formula, symmetry, functional, remark, ΔH_f [eV/atom]
Rb1 Se2 Ti1, C2/c, PET-OMat-S (machine-learned potential), -, -1.21
Pb2Sn2MgCdTe6, C2, revTPSS, doubtful: it includes the strain energy of another functional's geometry, -0.42